Mo4Ni2C (space group Fd-3m); DFT-r2SCAN; ħω_max 83 meV
GaMoO3 (space group C2/c), at 300 K; r2SCAN+U; cubic force at classical thermal amplitudes (% of harmonic) 16; four-phonon scattering as a percentage of all scattering of heat-carrying phonons 10; tunnelling contribution as a percentage of thermal conductivity 3
CaSr3Se4 (space group No. 123); DFT-HSE06; ion-clamped dielectric constant 4.72; RI 2.17; birefringence 0.001; normal-incidence reflectance below the band gap 0.137; electronic polarisability 31.0 Å³ per formula unit
TiAl3-type Pd3In (space group I4/mmm), at 300 K; DFT-r2SCAN; median mean free path Λ of thermal energy carriers 6.6 nm; median velocity of the phonons responsible for heat conduction 2.1 km/s; median lifetime of heat-carrying phonons 2.8 ps
TiCu4Se4 (space group No. 121), at 300 K; DFT-r2SCAN; lattice thermal conductivity (κl) along [100] 3.4 W/mK; κph ∥ b 3.4 W/mK; κL along c 3.1 W/mK
LiB6C (space group No. 38), at 600 K; DFT-r2SCAN; lattice thermal conductivity 21 W/mK; isotopically pure κph 23 W/mK; lattice thermal conductivity of a polycrystal with 100 nm grains 13 W/mK; phonon thermal diffusivity 4.9 mm²/s; constant-volume volumetric heat capacity ρc_v 4.37 MJ/(m³ K); heat-capacity-weighted anharmonic phonon linewidth as a percentage of frequency 1.5
AgCuO2 (space group C2/m); r2SCAN + SOC (remark: The undoped crystal's own electrons and holes change the coefficient by 10 μV/K or more up to 10²⁰ per cm³ at 300 K, up to 10²¹ at 600 K and up to 10²¹ at 900 K, and the second set's often at heavier doping and lower temperature too. Those values, of which some even have their sign reversed, hang on the overlap, and on giving electrons and holes the same relaxation time. r2SCAN can close a real gap. HSE06 gives these bands a gap of 0.83 eV); thermopower S at 300 K (undoped, direction of third-highest electrical conductivity) 90 μV K⁻¹; thermopower S at 600 K (undoped, direction of third-highest electrical conductivity) 65 μV K⁻¹; thermopower S at 900 K (undoped, direction of third-highest electrical conductivity) 47 μV K⁻¹
ZnGd2BaO5 (space group No. 62); r2SCAN and HSE06; highest longitudinal-optic (LO) polar mode frequency 593 cm-1
C6H6Li2O6 (space group No. 12); r2SCAN+rVV10 (remark: without LO-TO splitting); ω_max(Γ) 3514 cm-1
NbCa2O3N (space group No. 36), at 600 K; DFT-r2SCAN; lattice thermal conductivity (κl) along [100] 3.6 W/mK; κph ∥ b 3.9 W/mK; κL along c 4.7 W/mK
CdRh2O4 (space group Fd-3m), at 600 K; DFT-r2SCAN; wavenumber below which vibrational modes carry 50% of the heat current 68 cm-1; wavenumber below which vibrational modes carry 90% of the heat current 248 cm-1
SrMn2S4 (space group Fdd2), at 300 K; DFT-r2SCAN; lattice thermal conductivity (κl) along [100] 3.0 W/mK; κph ∥ b 2.0 W/mK; κL along c 2.2 W/mK